DFT results

Compound; Symmetry; Theory; Result
rhombohedral Sc2Pd4InSn; R-3m; r2SCAN meta-GGA; "interband ε_2 at 3 eV 11; interband ε_2 at 5 eV 12"
La3Mg4Si4; Immm; r2SCAN meta-GGA; "interband ε_2 at 3 eV 19; interband ε_2 at 5 eV 7.7"
tetragonal ordered Ba0.8Sr0.2Mg; P4/mmm; r2SCAN meta-GGA; "interband ε_2 at 3 eV 6.9; interband ε_2 at 5 eV 2.0"
hexagonal MgNbB4; P6/mmm; r2SCAN meta-GGA; "interband ε_2 at 3 eV 11; interband ε_2 at 5 eV 9.5"
Hf4Cu2AsP; Pm; r2SCAN meta-GGA; "interband ε_2 at 3 eV 12; interband ε_2 at 5 eV 11"
orthorhombic TaVRh; Amm2; r2SCAN meta-GGA; "interband ε_2 at 0.5 eV 110; interband ε_2 at 0.75 eV 69; interband ε_2 at 1 eV 54; interband ε_2 at 1.25 eV 47; interband ε_2 at 1.5 eV 39; interband ε_2 at 2 eV 32"
La2Pd4Zn3Ge; P-4m2; r2SCAN meta-GGA; "interband ε_2 at 0.5 eV 70; interband ε_2 at 0.75 eV 52; interband ε_2 at 1 eV 42; interband ε_2 at 1.25 eV 30; interband ε_2 at 1.5 eV 24; interband ε_2 at 2 eV 15"
tetragonal TaNb2Si2; P4/mbm; r2SCAN meta-GGA; "interband ε_2 at 3 eV 15; interband ε_2 at 5 eV 11"
antiperovskite Sm3TlC; -; r2SCAN meta-GGA; "interband ε_2 at 3 eV 13; interband ε_2 at 5 eV 6.9"
ScRhPtIn; I-4m2; r2SCAN meta-GGA; "interband ε_2 at 0.5 eV 26; interband ε_2 at 0.75 eV 23; interband ε_2 at 1 eV 21; interband ε_2 at 1.25 eV 23; interband ε_2 at 1.5 eV 22; interband ε_2 at 2 eV 18"
rhombohedral V3Mo3Al2; R32; r2SCAN meta-GGA; "interband ε_2 at 0.5 eV 94; interband ε_2 at 0.75 eV 66; interband ε_2 at 1 eV 54; interband ε_2 at 1.25 eV 42; interband ε_2 at 1.5 eV 36; interband ε_2 at 2 eV 31"
tetragonal BaInGa3; I4mm; r2SCAN meta-GGA; "interband ε_2 at 0.5 eV 49; interband ε_2 at 0.75 eV 37; interband ε_2 at 1 eV 22; interband ε_2 at 1.25 eV 22; interband ε_2 at 1.5 eV 27; interband ε_2 at 2 eV 23"
rhombohedral Sr2CaNi7B2; R-3m; r2SCAN meta-GGA; "interband ε_2 at 0.5 eV 69; interband ε_2 at 0.75 eV 68; interband ε_2 at 1 eV 34; interband ε_2 at 1.25 eV 27; interband ε_2 at 1.5 eV 26; interband ε_2 at 2 eV 15"
NbWRhIr; I-4m2; r2SCAN meta-GGA; "interband ε_2 at 0.5 eV 45; interband ε_2 at 0.75 eV 15; interband ε_2 at 1 eV 13; interband ε_2 at 1.25 eV 16; interband ε_2 at 1.5 eV 20; interband ε_2 at 2 eV 36"
hexagonal SrZn3As3; P6_3/m; r2SCAN+rVV10; "interband ε_2 at 3 eV 6.2; interband ε_2 at 5 eV 11"
tetragonal BaAc2Mn2O7; I4/mmm; r2SCAN+U; "interband ε_2 at 3 eV 1.0; interband ε_2 at 5 eV 1.3"